Calculated properties

## Pb2ZrTiO6 in Pmm2
AM05 results
calculated smallest direct gap: 2.311 eV

## GaBP2 in P3m1, biaxially strained by +0.5% in the (0001) plane
DFT (PBEsol) results
out-of-plane strain normal to (0001): -0.127 %

## copper indium aluminum oxide Cu2InAlO4 in C2/m, biaxially strained by +0.5% in the (010) plane
DFT (PBEsol) results
distance from oxygen to the furthest atom in its first coordination sphere: 2.192 Å
out-of-plane strain normal to (010): -0.426 %

## Sn4C3Ge in P-43m
DFT (PBE) results
mass per unit volume: 6.239 g/cm3
average nearest-neighbour interatomic distance: 2.304 Å
lattice parameter a: 5.375 Å
mean Sn-site bond distance (CN = 4): 2.332 Å

## nickel indium vanadium oxide Ni3In2VO8 in R-3m
PBE+U results
formation energy: -1.76 eV per atom

## CsI in Fm-3m
PBE0@PBE results
calculated smallest direct gap: 5.707 eV
measured: CsI (B2 (CsCl-type), Pm-3m): band gap 6.3 eV

## palladium phosphide PdP2 in C2/c
MACE-MPA-0 (machine-learned potential) results
remark: without LO-TO splitting
highest optical phonon frequency at Γ: 417 cm-1

## gallium nitride GaN, under uniaxial strain of +2% in the [0001] direction
DFT (PBEsol) results
εs: 10.7
measured: unstrained GaN (wurtzite, P63mc): static permittivity 9